Computed values

(310)-oriented cubic perovskite RbUO3 surface
functional: r2SCAN
surface energy: 0.99 J m-2